We ran r2SCAN+rVV10 on Tl5VO5 (P1) (no spin) and found that its crystallographic density Dx is 8.70 g/cm³ and its cohesive energy is 4.19 eV/atom.

We ran r2SCAN+rVV10 on Hg3TaW2S6 (Pmc21) and found that its crystallographic density Dx is 9.03 g/cm³, its energy above the convex hull of competing phases is -10 meV atom⁻¹, its cohesive energy is 4.59 eV/atom and its total density of states (TDOS) at EF is 0.17 per eV per atom.